When the cesium potassium uranium bromide CsKUBr6 in F-43m is calculated with MACE-MPA-0 (machine-learned potential), the ΔEf is -1.75 eV per atom.

We ran r2SCAN on the (110) facet of intermetallic Ca3ZrPd4 in P4/mmm (9.6 Å film) and found that its mean distance to the closest neighbouring atom is 2.817 Å, its separation of the film's two opposite outermost atomic planes is 7.845 Å and its shortest interatomic distance is 2.645 Å.